MS0 gives CsRbCdNiF6 (F-43m) (spins alternating (111) planes) a computed band gap of 3.77 eV.